First-principles data

Within r2SCAN meta-GGA, Sr2Sn3O8 in P63mc is found to have an atomic volume of 15.5 A^3/atom.